Calculated properties

ordered Hf0.5Zr0.5O2 in P-1, triclinic, lithium atom occupying a zirconium lattice site, chemically ordered alloy; r2SCAN meta-GGA (remark: this charge state isn't settled); QTAIM charge of the Li atom with the defect in the +1 charge state: 0.90 e; QTAIM charge of the Li atom with the defect in the -1 charge state: 0.91 e; QTAIM charge of the Li atom with the defect in the -3 charge state: 0.91 e
galena (PbS) in Fm-3m, interstitial Li; r²SCAN+rVV10; QTAIM charge of the Li atom with the defect in the +1 charge state: 0.87 e
YAl3N4 in Cm, interstitial Li, an ordered alloy; r2SCAN meta-GGA; QTAIM charge of the Li atom with the defect in the +1 charge state: 0.87 e